Simulation summary

Formula & Space group & Theory & E_f [eV per atom] \\
\hline
CaAuCuGe2 & I-4m2 & DFT (PBEsol) & -0.44 \\
Be2SeTe & I-42d & SCAN+rVV10 & -0.66 \\